First-principles data

r2SCAN ΔSCF on r2SCAN+rVV10 geometries predicts that a C atom (in C6H14N; bonded to 3 H and C; one of 4 alike) of the adsorbed product of the step Ge-H* + SiH3(NiPr2) → Ge-NiPr2* + SiH4 on germanium (100) surface in the 2×1 reconstruction with one hydrogen atom bonded to each dimer atom (adsorbed at a surface density of 0.78 × 10¹⁴ per cm²) (remark: the product may have lower forms) has a C 1s core ionization energy (relative to the vacuum level of the surface with no adsorbate, calibrated using one experimental peak) of 289.07 eV. HSE06 ΔSCF on r2SCAN+rVV10 geometries gives a C atom (bonded to 3 H and N; C-N 1.47 Å; one of 3 alike) of intact adsorbed Zr(NEtMe)4 on hydroxylated m-ZrO₂(1̄11) at a bridging OH coverage of 4.5 nm⁻² (adsorbed at a surface density of 0.75 × 10¹⁴ per cm²) (remark: its lab check passed, but had no case like this; a bond of the surface opens) a C 1s core ionization energy (relative to the vacuum level of the surface with no adsorbate, calibrated using one experimental peak) of 289.66 eV. PBEsol ΔSCF on r2SCAN+rVV10 geometries predicts that a C atom (in C6H18N3Sn; bonded to 3 H and N; one of 6 alike) of reacted Sn(NMe2)4 (split into C6H18N3Sn (on Ge and Si) and C2H6N (on Si)) on pristine Si₀.₅Ge₀.₅(100) with buckled dimers in a p(2×2) arrangement (adsorbed at a surface density of 0.82 × 10¹⁴ per cm²) (remark: its lab check passed, but had no case like this; one random arrangement of the alloy; other products may be lower) has a C 1s core ionization energy (relative to the vacuum level of the surface with no adsorbate, calibrated using one experimental peak) of 290.31 eV. HSE06 ΔSCF on r2SCAN+rVV10 geometries predicts that a C atom (in C4FeO4; bonded to O and Fe; one of 4 alike) of the adsorbed product of the step Fe(CO)5 → Fe(CO)4* + CO on hydroxylated α-cristobalite SiO₂(101) (single silanols, 4.9 OH/nm²) (adsorbed at a surface density of 0.61 × 10¹⁴ per cm²) (remark: its lab check passed, but had no case like this; the product may have lower forms; less sure, as electrons probably drifted into a level that the hole pulls down) has a C 1s core ionization energy (relative to the vacuum level of the surface with no adsorbate, calibrated using one experimental peak) of 292.72 eV. r2SCAN ΔSCF on r2SCAN+rVV10 geometries predicts that a C atom (in C2H5Ga; bonded to 3 H and C) of reacted GaEt3 (split into C2H5Ga (on N) and 2 × C2H5 (on Si)) on bare β-Si3N4(0001) (coverage 0.67 per nm²) (remark: its lab check passed, but had no case like this; the surface is metastable, as it has a lower form; other products may be lower) has a C 1s core ionization energy (relative to the vacuum level of the surface with no adsorbate, calibrated using one experimental peak) of 291.26 eV. r2SCAN ΔSCF on r2SCAN+rVV10 geometries gives a C atom (bonded to 3 H and C; one of 2 alike) of intact adsorbed Hf(MeCp)2Me(OMe) on a-Al₂O₃ with OH coverage of 7.2 nm⁻² (adsorbed at a surface density of 0.45 × 10¹⁴ per cm²) (remark: its lab check passed, but had no case like this; one small patch, and a learned potential made the glass; the surface is metastable, as it has a lower form; a bond of the surface opens) a C 1s core ionization energy (relative to the vacuum level of the surface with no adsorbate, calibrated using one experimental peak) of 290.02 eV. PBEsol ΔSCF on r2SCAN+rVV10 geometries predicts that a C atom (in C8H27HfN4; bonded to 3 H and N; one of 8 alike) of reacted Hf(NMe2)4 (turned into C8H27HfN4 (with H3 from the slab, on O)) on O-terminated TiN(111) (1 ML of O on the sites of the next N layer, with H on one third of the O atoms) (adsorbed at a surface density of 0.62 × 10¹⁴ per cm²) (remark: its lab check passed, but had no case like this; an idealized termination; other products may be lower; the hole is probably overscreened in this small cell) has a C 1s core-level binding energy relative to EF (calibrated against one experimental peak) of 287.14 eV. RPBE ΔSCF on r2SCAN+rVV10 geometries predicts that a C atom (in C6H7; bonded to H and 2 C, and to Si of the surface) of reacted Pt(MeCp)Me3 (split into C2H6Pt (on Ni and Si), C6H7 (on Ni and Si) and CH3 (on Si)) on clean NiSi(010) slab (Miller indices referred to the Pnma cell with b shortest) (adsorbed at a surface density of 0.89 × 10¹⁴ per cm²) (remark: its lab check passed, but had no case like this; the thin slab distorts; the surface is metastable, as it has a lower form; other products may be lower) has a C 1s core-level binding energy relative to EF (calibrated against one experimental peak) of 284.25 eV.